With NEVPT2, we obtain for AgZn2InTe4 (space group I-42m) an E(⁴T_1(F)) of Co²⁺ of 0.728 eV and a ⁴T1(P) crystal-field transition energy of divalent cobalt of 2.28 eV. Calculations on MgCd₂ZnSe₄ (space group I-4) with NEVPT2 yield an E(⁴T_1(F)) of Co²⁺ of 0.695 eV and a ⁴T1(P) crystal-field transition energy of divalent cobalt of 2.26 eV. Calculations on MgZnO₂ (space group Pna2₁) with NEVPT2 yield an E(⁴T_1(F)) of Co²⁺ of 0.882 eV and a ⁴T1(P) crystal-field transition energy of divalent cobalt of 2.45 eV. With NEVPT2, we obtain for CdBeSe2 (space group Pna21) an E(⁴T_1(F)) of Co²⁺ of 0.702 eV and a ⁴T1(P) crystal-field transition energy of divalent cobalt of 2.29 eV.